Simulation summary

| Compound | Space group | Case | Functional | Result |
|---|---|---|---|---|
| NbCrN | P4/nmm | Se substituting for N, 1 in 8 | optB88-vdW | density of states within about 0.4 eV of the Fermi level 0.453 states/eV per atom |
| NbO | Pm-3m | zinc at the niobium position (Zn_{Nb}), 1-in-12 replacement | r2SCAN+rVV10 | density of states within about 0.4 eV of the Fermi level 0.334 states/eV per atom |
| Pd2AgCuIn | R3m | gold at the silver position (Au_{Ag}), 1-in-7 replacement | HSE06 | density of states within about 0.4 eV of the Fermi level 0.310 states/eV per atom |
| Hf3AlC | Cmcm | - | r2SCAN | density of states within about 0.4 eV of the Fermi level 0.498 states/eV per atom |
| RhGe4 | P3121 | - | HSE12s | density of states within about 0.4 eV of the Fermi level 0.214 states/eV per atom |
| Cu2NiSiO5 | C2/m | - | LDA | density of states within about 0.4 eV of the Fermi level 0.506 states/eV per atom; spin polarisation near the Fermi level -15.69 %; largest spin moment on one atom 1.503 μB |
| TiTe | P4/nmm | neutral nitrogen at an interstitial site (N_{i}), periodic cell with 32 atoms | r2SCAN+D3(BJ)-ATM | density of states within about 0.4 eV of the Fermi level 0.647 states/eV per atom |
| Ti3Co2Zn | P4/mmm | - | PBEsol | density of states within about 0.4 eV of the Fermi level 1.072 states/eV per atom |